Task: estimate the PBEsol result for BaAlO3 [No. 221].
Answer: volume per atom 11.9 A^3/atom

Q: What does r2SCAN give for Ge2Si9C5 [No. 160]?
A: The volume per atom is 14.6 A^3/atom.